DFT results

tetragonal MgHf2TiN4 (space group P4/mmm); OFR2; net magnetic moment: 0.00 μB/atom
Ni4Cu7Zn (space group P63); DFT-r2SCAN (remark: the magnetic order is undecided); net magnetic moment: 0.09 μB/atom
full-Heusler Fe2TiSi; DFT-r2SCAN; net magnetic moment: 0.00 μB/atom
cubic LiRuAl2 (space group Fm-3m); DFT-PBEsol; net magnetic moment: 0.00 μB/atom